Calculated properties

Compound  Symmetry  Theory  Result
KMg2ReN4  Pmn2_1, no. 31  r²SCAN  first-neighbor distance r(Re–N) 1.80 Å; first-neighbor distance r(Mg–N) 2.08 Å; first-neighbor distance r(K–N) 2.57 Å
Mg14NiVO16  P4/mmm  r²SCAN+U  net magnetic moment μ 0.0 Bohr magnetons per atom